Calculated properties

With r²SCAN, we obtain for an O atom (bonded to 3 Ga; 3.21 Å from the defect) at an O vacancy holding two H (charge 0; as two H on metals; the missing O was bonded to 1 In, 1 Ga and 2 Zn; nearest metals Zn at 1.9 Å, Zn at 2.0 Å, In at 2.2 Å, Ga at 2.3 Å and Ga at 3.6 Å) in non-crystalline In–Ga–Zn oxide with [In]:[Ga]:[Zn] = 1:4:1 (remark: such values missed their lab check; a learned potential made the glass; includes a lasting rearrangement of the glass) a nuclear quadrupole coupling constant C_Q of ¹⁷O of 4.04 MHz and an asymmetry parameter η of the electric field gradient tensor of 0.40.
Calculations on an O atom (bonded to 3 Ga; 2.33 Å from the defect) at an O vacancy holding one H (charge -1; as H on metal; the missing O was bonded to 2 Ga; nearest metals Ga at 1.4 Å, Ga at 1.7 Å, Ga at 2.6 Å, In at 2.9 Å and In at 3.5 Å) in amorphous In-Ga oxide (In:Ga = 1:2) with HSE06 on r2SCAN geometries (remark: such values missed their lab check; a learned potential made the glass; metals trap two of the electrons, and in HSE06 such forms are almost never as stable as charge +1) yield a nuclear quadrupole coupling constant C_Q of ¹⁷O of 4.52 MHz.
With LAK on r2SCAN geometries, we obtain for an O atom (bonded to 2 In and 2 Zn; to 1 In and 2 Zn without the defect; 2.92 Å from the defect) at two interstitial H from a split H2 (charge 0; as one H on metal and a hydroxyl; the metals nearest to either H are Zn at 1.6 Å, Zn at 2.4 Å, In at 2.5 Å, Zn at 2.6 Å and In at 2.7 Å) in In-Zn-O in the amorphous phase (In:Zn at. ratio 2:1) (remark: such values missed their lab check; a learned potential made the glass) a nuclear quadrupole coupling constant C_Q of ¹⁷O of 0.81 MHz.
With HSE06 on r2SCAN geometries, we obtain for an O atom (bonded to 2 Ga; 3.48 Å from the defect) at interstitial H (charge -1; as a hydroxyl; nearest metals Ga at 2.4 Å, Ga at 2.8 Å, Zn at 2.8 Å, In at 2.9 Å and In at 3.1 Å) in non-crystalline In–Ga–Zn oxide with [In]:[Ga]:[Zn] = 2:3:1 (remark: such values missed their lab check; a learned potential made the glass; it may ionize in a larger cell; metals trap two of the electrons, and in HSE06 such forms are almost never as stable as charge +1; includes a lasting rearrangement of the glass; the sign means little, as η is near 1) a nuclear quadrupole coupling constant C_Q of ¹⁷O of 4.62 MHz.
With r²SCAN, we obtain for an O atom (bonded to 4 In; 2.53 Å from the defect) at an O vacancy (charge +2; the missing O was bonded to 4 In; nearest metals In at 2.4 Å, In at 2.4 Å, In at 2.6 Å, In at 2.7 Å and Ga at 3.3 Å) in amorphous In-Ga-Zn oxide (In:Ga:Zn = 3:2:1) (remark: such values missed their lab check; a learned potential made the glass; includes a lasting rearrangement of the glass) a nuclear quadrupole coupling constant C_Q of ¹⁷O of 4.88 MHz and an asymmetry parameter η of the electric field gradient tensor of 0.29.
Calculations on an O atom (bonded to 2 In and 1 Ga; 2.53 Å from the defect) at interstitial H (charge -1; as H on metal; nearest metals Ga at 1.7 Å, In at 2.0 Å, Ga at 2.6 Å, In at 3.6 Å and Ga at 3.7 Å) in In-Ga-O in the amorphous phase (In:Ga at. ratio 3:1) with HSE06 on r2SCAN geometries (remark: such values missed their lab check; a learned potential made the glass; usually not the lowest form at this charge) yield a nuclear quadrupole coupling constant C_Q of ¹⁷O of 6.07 MHz.
Calculations on an O atom (bonded to 2 Ga and 1 Zn at 1.81 to 2.00 Å) in Ga-Zn-O in the amorphous phase (Ga:Zn at. ratio 2:1) (quenched, defect-free, sample ID 7) with r2SCAN with semicore states (remark: such values missed their lab check; a learned potential made the glass) yield a nuclear quadrupole coupling constant C_Q of ¹⁷O of 5.70 MHz.
With HSE06 on r2SCAN geometries, we obtain for an O atom (bonded to 2 Ga and 1 Zn; 3.13 Å from the defect) at an O vacancy holding one H (charge +1; as H on metal; the missing O was bonded to 3 In; nearest metals In at 2.1 Å, In at 2.2 Å, In at 2.6 Å, Ga at 2.7 Å and Ga at 3.2 Å) in non-crystalline In–Ga–Zn oxide with [In]:[Ga]:[Zn] = 2:1:3 (remark: such values missed their lab check; a learned potential made the glass) a nuclear quadrupole coupling constant C_Q of ¹⁷O of 4.95 MHz.